Simulation summary

crystal  space group  case  functional  result
layered perovskite lanthanum dititanate  P2_1, No. 4  (100) face, outermost layer TiO2, subsurface TiO  r²SCAN  surface energy 1.05 J/m²
ordered W0.25Mo0.75  P4/mmm, No. 123  (001) face, outermost layer half a layer of Mo, subsurface Mo and W  r²SCAN  work function 2.99 eV
barium zincate  P3_121, No. 152  Ba_Zn  r2SCAN with HSE06 band edges  zero phonon line (electron capture at charge +1) 3.01 eV; relaxation energy (electron capture at charge +1) 0.82 eV; mean phonon energy (electron capture at charge +1) 32 meV; classical barrier to nonradiative capture (electron capture at charge +1) 1.46 eV; emission peak if radiative (electron capture at charge +1) 2.19 eV; emission width at 300 K (electron capture at charge +1) 0.52 eV
CuHg2AlTe4  Pmn2_1, No. 31  (110) face, outermost layer CuTe, subsurface HgTe, from the bulk band edges  r2SCAN+rVV10  electron affinity 4.40 eV